Ir1 K1 Se2 (P-3m1, no. 164) was studied in GAM, where its lowest optical-branch frequency at the BZ center (negative for an imaginary mode) equals 88.26 cm-1.

C4 Hf2 Sc1 V1 (P2/m, no. 10) was studied in PET-OMAD-S (machine-learned potential), where its lowest optical-branch frequency at the BZ center (negative for an imaginary mode) equals 125.5 cm-1.

Al2 Mg2 O5 (P6₃/mmc, no. 194) was studied in MACE-MPA-0 (machine-learned potential), where its lowest optical-branch frequency at the BZ center (negative for an imaginary mode) equals 55.93 cm-1.

Within GGA-PBEsol, In3PSb2 (P4/mmm) is found to have a lowest optical-branch frequency at the BZ center (negative for an imaginary mode) of 25.95 cm-1.

Within HSE06+D3(BJ), Bi1 S4 Ta1 (P2/m, no. 10) is found to have a lowest optical-branch frequency at the BZ center (negative for an imaginary mode) of -90.97 cm-1.

Au2 Pd6 W1 (C2/m, no. 12) was studied in MACE-MPA-0 (machine-learned potential), where its lowest optical-branch frequency at the BZ center (negative for an imaginary mode) equals 50.32 cm-1.

Ag1 Cu1 Ga4 Pt2 (Pm, no. 6) was studied in MACE-MPA-0 (machine-learned potential), where its lowest optical-branch frequency at the BZ center (negative for an imaginary mode) equals 57.74 cm-1.

Within r²SCAN, Ca1 H1 Hg1 P1 (R-3m, no. 166) is found to have a lowest optical-branch frequency at the BZ center (negative for an imaginary mode) of 49.50 cm-1.

Al1 Co4 Ga1 La4 (C2, no. 5) was studied in PET-OMat-S (machine-learned potential), where its lowest optical-branch frequency at the BZ center (negative for an imaginary mode) equals 55.14 cm-1.

Within GGA-PBEsol, Ba2 Ga1 O1 Sr1 (P4/mmm, no. 123) is found to have a lowest optical-branch frequency at the BZ center (negative for an imaginary mode) of 39.31 cm-1.

Within GGA-PBEsol, Au1 K1 Se1 (P4/nmm, no. 129) is found to have a lowest optical-branch frequency at the BZ center (negative for an imaginary mode) of -63.95 cm-1.

Within GGA-PBEsol, Cs2LiTiCl6 (P-3m1) is found to have a lowest optical-branch frequency at the BZ center (negative for an imaginary mode) of 38.38 cm-1.

La4 Tl3 (R-3, no. 148) was studied in GGA-PBEsol, where its lowest optical-branch frequency at the BZ center (negative for an imaginary mode) equals -58.92 cm-1.

Within SevenNet-l3i5 (machine-learned potential), Fe1 Hf1 Mg4 (F-43m, no. 216) (remark: not the ground state) is found to have a lowest optical-branch frequency at the BZ center (negative for an imaginary mode) of -63.02 cm-1.

Within MACE-MPA-0 (machine-learned potential), Ag4 Cu1 Ni1 W2 (P4/nmm, no. 129) is found to have a lowest optical-branch frequency at the BZ center (negative for an imaginary mode) of -38.64 cm-1.

Within rVV10, C₅H₉NSe₃S (P1, no. 1) is found to have a lowest optical-branch frequency at the BZ center (negative for an imaginary mode) of 42.08 cm-1.

Fe4 Ga1 Hf5 (P4/mmm, no. 123) was studied in LDA, where its lowest optical-branch frequency at the BZ center (negative for an imaginary mode) equals 41.07 cm-1.

Within MACE-MPA-0 (machine-learned potential), Al2 N1 O1 Sc1 Si1 (R-3m, no. 166) (remark: doubtful: it relaxed to a cell whose proportions differ from the given one's by over 8%) is found to have a lowest optical-branch frequency at the BZ center (negative for an imaginary mode) of 73.37 cm-1.

Within GGA-PBEsol, Sr2Y2O5 (P4/mmm) is found to have a lowest optical-branch frequency at the BZ center (negative for an imaginary mode) of -108.5 cm-1, an absorption edge at α = 10 μm⁻¹ of 4.214 eV, an optical reflectivity at a wavelength of 589 nm of 13.61 %, a 589 nm refractive index of 2.169, a 589 nm extinction coefficient of 0.000 and a 193 nm refractive index of 1.945.

Hg1 Ni1 Pt1 Ti1 (I-4m2, no. 119) was studied in SevenNet-0 (machine-learned potential) (remark: doubtful: it relaxed to a cell whose proportions differ from the given one's by over 8%), where its lowest optical-branch frequency at the BZ center (negative for an imaginary mode) equals 94.70 cm-1.

Within optB86b-vdW, Ge1 Ni1 Ru2 Si2 (P4/mmm, no. 123) is found to have a lowest optical-branch frequency at the BZ center (negative for an imaginary mode) of 97.52 cm-1.

Within SevenNet-0 (machine-learned potential), Mo2 Ru3 Ti1 (P-6m2, no. 187) is found to have a lowest optical-branch frequency at the BZ center (negative for an imaginary mode) of -54.62 cm-1.

Within MACE-MPA-0 (machine-learned potential), lithium monoboride (P6₃/mmc, no. 194) is found to have a lowest optical-branch frequency at the BZ center (negative for an imaginary mode) of 125.7 cm-1.

Within GGA-PBEsol, ordered Ga₀.₆In₀.₄ (R-3m, no. 166) is found to have a lowest optical-branch frequency at the BZ center (negative for an imaginary mode) of 59.94 cm-1.